Simulation summary

With rev-vdW-DF2//r²SCAN+rVV10, we obtain for BuPO3H2 adsorbed on amorphous SiO2 with 4.1 Si-CH3 per nm² (coverage 0.69 per nm², intact) (remark: not checked against measurements; one small patch, and a learned potential made the glass) an adsorption energy, defined as E(adsorbate/surface) − E(surface) − E(free adsorbate) of -0.89 eV.